DFT results

At the PBEsol level, BeZn3SeTe3 (space group Pmm2, #25) shows a static relative permittivity of 10.9. At the PBEsol level, Mg2SnS3O (space group Cm, #8) shows an effective mass of electrons of 0.23 m₀.